First-principles data

CdInPSe in R3m; PET-MAD-S 1.6 (machine-learned potential); incompressibility: 57 GPa
SnZnPbMgTe4 in No. 10; DFT (PBEsol); incompressibility: 50 GPa
Zr2Lu2S7 in No. 227; DFT (PBEsol); incompressibility: 84 GPa
AlNiAuTi in No. 216; DFT (PBEsol); incompressibility: 168 GPa